First-principles data

non-crystalline HfO2 with 6.7 surface OH groups per square nanometer, HfI4 adsorbed, 1.19 nm² cell | ωB97M-V//r²SCAN+rVV10 (remark: not checked against measurements; one patch of a glass that a learned potential made) | molecular adsorption energy (negative if bound) -3.24 eV
Cl-covered Mo(110) at a coverage of 4.8 Cl atoms/nm², starting from the clean surface, reaction HCl(g) → Cl(surface) + 1/2 H2(g), 0.84 nm² cell | rev-vdW-DF2//r²SCAN+rVV10 (remark: r2SCAN+rVV10 missed its lab check) | mean reaction energy (from zero up to this coverage) -2.15 eV
Se-substitutional Cl in freestanding ML 1T-PtSe2 | DFT-HSE06 (remark: such values missed their lab check) | transition level above valence band (+1/0) 0.89 eV | transition level below conduction band (+1/0) 1.09 eV | transition level relative to the vacuum level (+1/0) -5.24 eV | transition level above valence band (0/-1) 1.83 eV | transition level below conduction band (0/-1) 0.14 eV | transition level relative to the vacuum level (0/-1) -4.30 eV
a-SiCN:H (39 at.% H, Si36N22C28H54), one Ar atom, at one cell's bottleneck, centred 2.05 Å from the nearest atom of the undisturbed glass, closest contact Ar to H 2.21 Å | r²SCAN on r²SCAN+rVV10 geometries (remark: not checked against measurements; the glass is a bond-switching model) | barrier to permeation (highest point of the easiest path through the glass, relative to the free gas) 0.81 eV | barrier to diffusion (highest point of the easiest path through the glass, relative to the lowest site) 0.76 eV
breaking of the silicon-silicon bond in Si(OH)2F-SiH3 (a molecular model of silicon) by the F⁻ ion in water, 3 further explicit waters, etchant at 1 mol/L, an alternative to the lowest path found, associative path | ωB97M-V/SMD//B3LYP-D4 (remark: this method missed its lab check) | Gibbs energy barrier at 25 °C (largest rise from the reactants or any minimum reached first) 51.9 kJ/mol
Si(100)-(2×1), with one OH and one H on each dimer, and every OH on the same side of the row, O atom (in a molecule with no bond to the surface; bonded to H and C; donating an H bond to O) of intact adsorbed acetic acid, coverage 0.85 per nm² | r²SCAN on r²SCAN+rVV10 geometries (remark: at best metastable, as a reacted form is lower) | Bader charge of O (ground state) -1.22 e | Bader charge of O (with the core hole, counting its charge) -0.73 e | adsorbate's gain of Bader electrons with the core hole (which overstates the charge transfer) 0.12
bare MgO(100), etch step *OH + *OH → *O + H2O(g) (H2O forming from OH and a neighbouring OH; once the site has reacted with 2 HF), 1.41 nm² cell | r²SCAN+rVV10 (remark: not checked against measurements; may include halogens' moves to other cations; other bonds change too; the initial surface may have a lower form) | reaction energy (to the separated products, at the best site found) 0.83 eV
amorphous InGaZnO4 cooled from the melt at 270 K/ps, O atom (bonded to 3 Ga; 3.95 Å from the defect) at interstitial H (charge -1; as H on metal; nearest metals Ga at 1.6 Å, Zn at 3.0 Å, In at 3.0 Å, Zn at 3.1 Å and Ga at 3.2 Å) | HSE06 on r²SCAN geometries (remark: such values missed their lab check; a learned potential made the glass; usually not the lowest form at this charge; includes a lasting rearrangement of the glass) | quadrupole coupling C_Q of ¹⁷O -4.46 MHz